Simulation summary

When tetragonal P42/nmc ZrO₂ with Y and Nb substituting 6.25% and 6.25% of the cations, respectively (εxx = εyy = -2% referred to the polar phase's (001) plane, this phase's own lowest-energy orientation, one SQS realization, Zr₂₈Y₂Nb₂O₆₄) is calculated with r2SCAN+rVV10 (remark: this method missed its lab check), the ⟨ε^S⟩, static relative permittivity is 39.5, the through-thickness static dielectric constant κ at constant strain, for a film with its fourfold axis along the normal is 20.6, the lowest principal static κ at fixed strain is 20.6, the second-largest principal static permittivity at constant strain is 48.1 and the largest principal static dielectric constant at fixed strain is 49.7.
We ran GGA-PBEsol on (Al, Nb) co-doped monoclinic HfO₂ (P21/c) with 6.25% Al and 6.25% Nb on the cation sites (εxx = εyy = 0% referred to the polar phase's (001) plane, this phase's own lowest-energy orientation, one SQS realization, Hf₂₈Al₂Nb₂O₆₄) (remark: not checked against measurements) and found that its ⟨ε^S⟩, static relative permittivity is 19.6, its clamped static out-of-plane κ for the long axis along the film normal and the 2-fold axis in the film plane is 16.2, its direction-averaged optical permittivity is 5.06, its lowest principal static κ at fixed strain is 16.0, its second-largest principal static permittivity at constant strain is 21.4 and its largest principal static dielectric constant at fixed strain is 21.4.
We ran GGA-PBEsol on scandium-doped tetragonal ZrO₂ (space group P42/nmc) with Sc on 6.25% of its cation sites and compensating vacancies on 1.56% of its O sites (εxx = εyy = -1% referred to the polar phase's (001) plane, this phase's own lowest-energy orientation, one SQS realization, Zr₃₀Sc₂O₆₃) (remark: the same calculation in r2SCAN+rVV10 missed its lab check) and found that its ⟨ε^S⟩, static relative permittivity is 45.1, its out-of-plane static dielectric constant (constant strain, c axis in plane) is 59.1, its lowest principal static κ at fixed strain is 20.6, its second-largest principal static permittivity at constant strain is 53.7 and its largest principal static dielectric constant at fixed strain is 60.9.
When yttrium-doped tetragonal ZrO₂ (space group P42/nmc) with Y on 6.25% of its cation sites and compensating vacancies on 1.56% of its O sites (εxx = εyy = 0% referred to the polar phase's (001) plane, this phase's own lowest-energy orientation, one SQS realization, Zr₃₀Y₂O₆₃) is calculated with r2SCAN+rVV10 (remark: this method missed its lab check), the ⟨ε^S⟩, static relative permittivity is 45.6, the out-of-plane static dielectric constant (constant strain, c axis in plane) is 59.4, the lowest principal static κ at fixed strain is 20.0, the second-largest principal static permittivity at constant strain is 53.8 and the largest principal static dielectric constant at fixed strain is 63.1.
We ran GGA-PBEsol on Y-doped m-HfO₂ (P21/c, 12.5% cation substitution, 3.12% of O sites vacant for charge compensation, dopants filling successive cation planes normal to the polar-phase c axis) (Hf₂₈Y₄O₆₂ periodic cell, no epitaxial constraint, relaxed lattice) and found that its ⟨ε^S⟩, static relative permittivity is 20.3, its lowest principal static κ at fixed strain is 17.4, its second-largest principal static permittivity at constant strain is 19.4 and its largest principal static dielectric constant at fixed strain is 24.1.
We ran GGA-PBEsol on TiO₂ (anatase, 24 f.u.) with 2 of the Ti sites occupied by In and 1 of the O sites vacant (lowest arrangement found, stress-free, space group Pmm2, the ideal anatase cell's axes a ≤ b, single domain at 0 K and fixed strain) (remark: the same calculation in r2SCAN+rVV10 missed its lab check; the cell is polar, so this may be a frozen ferroelectric's response) and found that its average static dielectric constant is 59.2, its static dielectric constant ε0 in the a direction is 96.5, its b-axis static k value is 55.5 and its εc(0) is 25.5.
We ran r2SCAN+rVV10 on tetragonal (P42/nmc) Hf₀.₅Zr₀.₅O₂ doped with 12.5 at.% Ce (cation basis) (εxx = εyy = +2% referred to the polar phase's (111) plane, this phase's own lowest-energy orientation, one SQS realization, Hf₁₄Zr₁₄Ce₄O₆₄) (remark: this method missed its lab check; the tetragonal cell is distorted, and is tetragonal only on average) and found that its ⟨ε^S⟩, static relative permittivity is 32.4, its static permittivity normal to the film at fixed strain, with its fourfold axis at about 55° to the film's normal is 29.8, its lowest principal static κ at fixed strain is 21.9, its second-largest principal static permittivity at constant strain is 35.4 and its largest principal static dielectric constant at fixed strain is 40.0.
We ran r2SCAN+rVV10 with PBEsol's Born charges and ε∞ on TiO₂ in the rutile structure with Al on 1 of the Ti sites and H on 1 of the interstitial sites in 8 formula units (minimum-energy arrangement among those tried, (001) film, biaxial in-plane strain = 0%, P1, ideal rutile coordinate system with a ≤ b, monodomain, strain clamped, T = 0 K) (remark: this method missed its lab check; undoped rutile TiO2 comes out much too soft) and found that its average static dielectric constant is 97.1, its static dielectric constant perpendicular to the film is 125, its static dielectric constant ε0 in the a direction is 77.1, its b-axis static k value is 88.7 and its εc(0) is 125.
We ran GGA-PBEsol on a (001) superlattice of perovskite SrTiO3 and LaAlO3 (1 and 1 cation planes in turn, stress-free, space group P4bm, pseudocubic axes a ≤ b, single domain at 0 K and fixed strain) (remark: the same calculation in r2SCAN+rVV10 missed its lab check; omits the quantum motion that keeps real SrTiO3 non-polar) and found that its average static dielectric constant is 63.6, its static dielectric constant along the stacking direction is 28.2, its static dielectric constant ε0 in the a direction is 81.3, its b-axis static k value is 81.3 and its εc(0) is 28.2.
When polar orthorhombic (Pca21) Hf0.5Zr0.5O2 with Mg on 3.12% of the cation sites and compensating vacancies on 1.56% of the O sites ((111) film at -1% biaxial strain, one quasi-random Zr16Hf15MgO63 cell) is calculated with DFT-LDA (remark: not checked against measurements), the ⟨ε^S⟩, static relative permittivity is 22.3, the out-of-plane static relative permittivity of the film, strain-clamped is 23.1, the direction-averaged optical permittivity is 5.25, the long-axis (a) static dielectric constant, strain-clamped is 19.4, the static dielectric constant along b at fixed strain is 23.8 and the static dielectric constant parallel to the polarization axis c at constant strain is 23.7.
We ran DFT-LDA on TiO₂ (anatase, 12 f.u.) with 1 of the Ti sites occupied by Be and 1 of the O sites vacant (lowest-energy configuration found, relaxed at zero stress, space group Cm, ideal anatase axes a ≤ b, single domain, clamped, 0 K) (remark: the same calculation in r2SCAN+rVV10 missed its lab check) and found that its average static dielectric constant is 31.6, its static dielectric constant ε0 in the a direction is 38.3, its b-axis static k value is 33.5 and its εc(0) is 23.0.
We ran GGA-PBEsol on tetragonal (P42/nmc) ZrO2 with Si on 12.5% of the cation sites, with the dopants clustered on neighbouring sites (stress-free, Zr28Si4O64 cell) (remark: the same calculation in r2SCAN+rVV10 missed its lab check; the tetragonal cell is distorted, and is tetragonal only on average) and found that its ⟨ε^S⟩, static relative permittivity is 36.2, its lowest principal static κ at fixed strain is 22.2, its second-largest principal static permittivity at constant strain is 36.9 and its largest principal static dielectric constant at fixed strain is 49.5.